First-principles data

We ran HSE06 ΔSCF on r2SCAN+rVV10 geometries on an N atom (in C12H30HfN3; bonded to 2 C and Hf) of the adsorbed product of the step O-H* + Hf(NEt2)4 → O-Hf(NEt2)3* + HNEt2 on hydroxyl-covered monoclinic HfO2(-111) with OH densities of 2.3 nm⁻² (terminal) and 2.3 nm⁻² (bridging) (adsorbed at a surface density of 0.76 × 10¹⁴ per cm²) (remark: not checked against measurements; the product may have lower forms) and found that its core-level N 1s binding-energy shift (relative to N bonded to 2 C and Hf in gaseous Hf(NEt2)4) is -0.09 eV.
We ran PBEsol ΔSCF on r2SCAN+rVV10 geometries on an N atom (bonded to 2 C and Hf) of intact adsorbed Hf(NMe2)4 on β-Si3N4 (0001) surface without adsorbates (adsorbed at a surface density of 0.67 × 10¹⁴ per cm²) (remark: not checked against measurements; the surface is metastable, as it has a lower form; partly dissociated, with a bond stretched by over 18%) and found that its core-level N 1s binding-energy shift (relative to N bonded to 2 C and Hf in gaseous Hf(NMe2)4) is 0.46 eV.
We ran PBEsol ΔSCF on r2SCAN geometries on the H–H complex (H_{i}–H_{i}) in sinoite (disilicon dinitride oxide) (charge 0, atom: N with 3 Si at 1.71 to 1.72 Å, 4.5 Å from the defect) (remark: such values missed their lab check) and found that its core-level N 1s binding-energy shift (relative to the perfect crystal) is -0.06 eV.
When an N atom (bonded to N and O) of intact adsorbed N2O on Ru(0001)-(2×2) with 0.25 ML of O in hcp sites (adsorbed at a surface density of 0.99 × 10¹⁴ per cm²) is calculated with r2SCAN ΔSCF on r2SCAN+rVV10 geometries (remark: not checked against measurements; at best metastable, as a reacted form is lower), the core-level N 1s binding-energy shift (relative to N bonded to N and O in gaseous N2O, after adding the adsorbate-free surface's work function) is -4.54 eV, the initial-state part of the N 1s shift (relative to N bonded to N and O in gaseous N2O, after adding the adsorbate-free surface's work function) is 0.68 eV and the final-state (screening) part of the N 1s shift (relative to N bonded to N and O in gaseous N2O, after adding the adsorbate-free surface's work function) is -5.22 eV.
When an N atom (in C4H12N, which has no bond to the surface; bonded to 3 H and C; donating 2 H bonds to O) of reacted BuNH2 (turned into C4H12N (with H from the slab, with no bond to the surface)) on hydroxylated (001) surface of anatase TiO2 with 4.7 terminal OH groups per nm² (adsorbed at a surface density of 0.78 × 10¹⁴ per cm²) is calculated with HSE06 ΔSCF on r2SCAN+rVV10 geometries (remark: not checked against measurements; the real surface's full reconstruction is left out; other products may be lower), the core-level N 1s binding-energy shift (relative to N bonded to 2 H and C in gaseous BuNH2) is 2.56 eV.
When an N atom (bonded to 3 C, and to Si of the surface) of intact adsorbed NEt3 on dehydrated a-SiO2 surface carrying free OH groups (1.4 per nm²) alongside strained, exposed Si atoms (adsorbed at a surface density of 0.69 × 10¹⁴ per cm²) is calculated with PBEsol ΔSCF on r2SCAN+rVV10 geometries (remark: not checked against measurements; one small patch, and a learned potential made the glass; the surface is metastable, as it has a lower form), the core-level N 1s binding-energy shift (relative to N bonded to 3 C in gaseous NEt3) is 2.39 eV.
When an N atom (bonded to 1 N at 1.61 Å and 3 Si at 1.74 to 1.99 Å; 1.6 Å from the defect's centre; 4.7 Å into the amorphous Si3N4 from the interface at the metal face (0001) of Al0.25Ga0.75N) at an N dangling bond (backed by two Si) (charge +1; 3.5 Å into the amorphous Si3N4 from the interface at the metal face (0001) of Al0.25Ga0.75N) in a stack of Si3N4/Al0.25Ga0.75N stack with interfaces on the polar Al0.25Ga0.75N faces is calculated with PBEsol ΔSCF on HSE06 geometries (remark: atoms' shifts narrowly missed their lab check; one small model of the interface; includes this model's interface dipole), the core-level N 1s binding-energy shift (relative to the mean line inside the Al0.25Ga0.75N without the defect) is 2.72 eV, the initial-state part of the N 1s shift (relative to the mean line inside the Al0.25Ga0.75N without the defect) is 2.71 eV and the final-state (screening) part of the N 1s shift (relative to the mean line inside the Al0.25Ga0.75N without the defect) is 0.01 eV.
We ran r2SCAN ΔSCF on r2SCAN+rVV10 geometries on an N atom (bonded to 2 C and Ta; one of 3 alike) of intact adsorbed Ta(NMe2)5 on pristine surface of amorphous InGaZnO4 (adsorbed at a surface density of 0.86 × 10¹⁴ per cm²) (remark: not checked against measurements; one small patch, and a learned potential made the glass; partly dissociated, with a bond stretched by over 18%; at best metastable, as a reacted form is lower; a bond of the surface opens) and found that its core-level N 1s binding-energy shift (relative to N bonded to 2 C and Ta in gaseous Ta(NMe2)5, 1.45, 1.45 and 2.04 Å from its heavy neighbours) is 0.68 eV, its initial-state part of the N 1s shift (relative to N bonded to 2 C and Ta in gaseous Ta(NMe2)5, 1.45, 1.45 and 2.04 Å from its heavy neighbours) is 1.59 eV and its final-state (screening) part of the N 1s shift (relative to N bonded to 2 C and Ta in gaseous Ta(NMe2)5, 1.45, 1.45 and 2.04 Å from its heavy neighbours) is -0.91 eV.
When an N atom (in C6H18N3Si; bonded to 2 C and Si) of reacted SiH(NMe2)3 (split into C6H18N3Si (on Co) and H (on Co)) on clean Co(0001) surface (adsorbed at a surface density of 1.19 × 10¹⁴ per cm²) is calculated with PBEsol ΔSCF on r2SCAN+rVV10 geometries (remark: not checked against measurements; other products may be lower; the hole is probably overscreened in this small cell), the core-level N 1s binding-energy shift (relative to N bonded to 2 C and Si in gaseous SiH(NMe2)3, after adding the adsorbate-free surface's work function) is -0.26 eV.
When an N atom (bonded to 3 Si at 1.70 to 1.72 Å; 2.6 Å from the defect's centre; 2.1 Å into the amorphous Si3N4 from the interface) at interstitial H (charge -1; 1.1 Å into the amorphous Si3N4 from the interface) in a stack of Si3N4 layer on the (001) surface of silicon is calculated with PBEsol ΔSCF on HSE06 geometries (remark: atoms' shifts narrowly missed their lab check; one small model of the interface), the core-level N 1s binding-energy shift (relative to the same atom without the defect) is -0.39 eV, the initial-state part of the N 1s shift (relative to the same atom without the defect) is -0.39 eV and the final-state (screening) part of the N 1s shift (relative to the same atom without the defect) is 0.00 eV.
We ran r2SCAN ΔSCF on r2SCAN+rVV10 geometries on an N atom (in C9H17HfN2; bonded to 2 C and Hf, and to Si of the surface) of the adsorbed product of the step HfCp(NMe2)3 → Hf(C5H5)(NMe2)2* + NMe2* on p(2×2) asymmetric-dimer reconstruction of clean Si(100) (adsorbed at a surface density of 0.85 × 10¹⁴ per cm²) (remark: not checked against measurements; the product may have lower forms) and found that its core-level N 1s binding-energy shift (relative to N bonded to 2 C and Hf in gaseous HfCp(NMe2)3) is 1.48 eV, its initial-state part of the N 1s shift (relative to N bonded to 2 C and Hf in gaseous HfCp(NMe2)3) is 3.17 eV and its final-state (screening) part of the N 1s shift (relative to N bonded to 2 C and Hf in gaseous HfCp(NMe2)3) is -1.69 eV.
We ran HSE06 ΔSCF on r2SCAN geometries on the Zn–vacancy complex (Zn_{Al}–V_{N}) in 2H-aluminum nitride (charge 0, atom: N with 3 Al at 1.85 to 1.86 Å and 1 Zn at 2.02 Å, 2.0 Å from the defect) (remark: such values missed their lab check) and found that its core-level N 1s binding-energy shift (relative to the perfect crystal) is -0.54 eV.
When an N atom (in C6H18HfN3; bonded to 2 C and Hf) of the adsorbed product of the step Hf(NMe2)4 → Hf(NMe2)3* + NMe2* on clean Ir(111) surface (adsorbed at a surface density of 0.98 × 10¹⁴ per cm²) is calculated with RPBE ΔSCF on r2SCAN+rVV10 geometries (remark: not checked against measurements; the product may have lower forms; the hole is probably overscreened in this small cell), the core-level N 1s binding-energy shift (relative to N bonded to 2 C and Hf in gaseous Hf(NMe2)4, after adding the adsorbate-free surface's work function) is 0.45 eV.
We ran r2SCAN ΔSCF on the As–N complex (As_{Si}–N_{C}) in 4H-silicon carbide (4H polytype, charge 0, on the Si site with 4 C at 1.88 to 1.89 Å and the C site with 4 Si at 1.88 to 1.90 Å, atom: N with 3 Si at 1.73 to 1.77 Å, part of the defect) (remark: such values missed their lab check) and found that its core-level N 1s binding-energy shift (relative to N on C's site at charge +1) is -2.56 eV, its initial-state part of the N 1s shift (relative to N on C's site at charge +1) is -2.66 eV and its final-state (screening) part of the N 1s shift (relative to N on C's site at charge +1) is 0.10 eV.
When an N atom (in C9H24N3Zr; bonded to 2 C and Zr) of the adsorbed product of the step O-H* + Zr(NEtMe)4 → O-Zr(NEtMe)3* + HNEtMe on hydroxylated monoclinic ZrO2(-111), with 4.5 bridging OH per nm² (coverage 0.75 per nm²) is calculated with r2SCAN ΔSCF on r2SCAN+rVV10 geometries (remark: not checked against measurements; the product may have lower forms), the core-level N 1s binding-energy shift (relative to N bonded to 2 C and Zr in gaseous Zr(NEtMe)4) is -0.58 eV, the initial-state part of the N 1s shift (relative to N bonded to 2 C and Zr in gaseous Zr(NEtMe)4) is 0.26 eV and the final-state (screening) part of the N 1s shift (relative to N bonded to 2 C and Zr in gaseous Zr(NEtMe)4) is -0.84 eV.
When an N atom (in NH2; bonded to 2 H, and to 2 Mo of the surface; one of 2 alike) of the adsorbed product of the step N2H4 → NH2* + NH2* (N2H4 dissociates at its N-N bond) on clean Mo(110) surface (adsorbed at a surface density of 0.89 × 10¹⁴ per cm²) is calculated with PBEsol ΔSCF on r2SCAN+rVV10 geometries (remark: not checked against measurements; the product may have lower forms), the core-level N 1s binding-energy shift (relative to N bonded to 2 H and N in gaseous N2H4, after adding the adsorbate-free surface's work function) is -3.11 eV.